First-principles data

According to r2SCAN+rVV10, MgGa2Te4 (I-4) has an ε_s of 10.2.